The Al_Ti-V_O complex in anatase titanium(IV) oxide (charge +2, spin 1/2, about C1 symmetry, nucleus: Al with 5 O at 1.77 to 1.86 Å, part of the defect, 5.69 Å from the atom with the most spin) was studied in HSE06 hybrid DFT (remark: the defect's images may have set the spin's place), where its e²qQ/h of ²⁷Al equals 7.33 MHz, its asymmetry parameter η equals 0.49 and its integrated spin magnetization in the atom's Voronoi volume equals 0.000 electrons.
Within r2SCAN on HSE06 geometries, O_i in alpha-aluminium oxide (space group R-3c, #167) (charge +1, spin 1/2, about C1 symmetry, nucleus: Al with 6 O at 1.75 to 1.94 Å, 1.76 Å from the atom with the most spin) is found to have an e²qQ/h of ²⁷Al of -12.4 MHz and an integrated spin magnetization in the atom's Voronoi volume of -0.006 electrons.